Calculated properties

| Formula | Symmetry | System | Functional | Formation energy [eV] |
|---|---|---|---|---|
| PtAu2Zn | P4/mmm | neutral Zn-on-Pt antisite, 32-atom cell, from the pure elements | PET-OMat-S (machine-learned potential) | 0.34 |
| Hf$_{5}$ZrN$_{4}$O$_{6}$ | No. 8 | neutral vacant Hf site (Va$_{Hf}$) (site 4 of 5), 32-atom cell, from the pure elements | GGA-PBEsol | 13.69 |